We ran r²SCAN on LuCuSn [P6₃mc] and found that its states at Fermi level with spin-orbit coupling is 0.12 per eV per atom.
We ran r2SCAN+rVV10 on Sb₂Se [C2/m] and found that its states at Fermi level with spin-orbit coupling is 0.32 per eV per atom.
When TiIrPtZn [I-4m2] is calculated with r²SCAN, the states at Fermi level with spin-orbit coupling is 0.31 per eV per atom and the cohesive energy with spin-orbit coupling is 5.24 eV/atom.
When ScAuIn₂ [P4/mmm] is calculated with r²SCAN, the states at Fermi level with spin-orbit coupling is 0.44 per eV per atom.
When HfW2Mn9 [R-3m] is calculated with r²SCAN, the states at Fermi level with spin-orbit coupling is 0.86 per eV per atom and the cohesive energy with spin-orbit coupling is 4.07 eV/atom.
When Rh5Ir [P4/mmm] is calculated with r²SCAN, the states at Fermi level with spin-orbit coupling is 1.18 per eV per atom and the cohesive energy with spin-orbit coupling is 5.46 eV/atom.
When BaIrInGe [P4/nmm] is calculated with r²SCAN, the states at Fermi level with spin-orbit coupling is 0.27 per eV per atom.
When La₅BiS₄ [I4/mmm] is calculated with r2SCAN+rVV10, the states at Fermi level with spin-orbit coupling is 0.49 per eV per atom.
We ran r²SCAN on Ba4Sn5Ge2 [P2/m] and found that its states at Fermi level with spin-orbit coupling is 0.51 per eV per atom.
When Ti₄VAu₃ [P4/mmm] is calculated with r²SCAN, the states at Fermi level with spin-orbit coupling is 0.90 per eV per atom.
We ran r2SCAN+rVV10 on La₃Te₂S [C2/m] and found that its states at Fermi level with spin-orbit coupling is 0.43 per eV per atom.
We ran r²SCAN on SrMg₂Pt [Cmcm] and found that its states at Fermi level with spin-orbit coupling is 0.52 per eV per atom.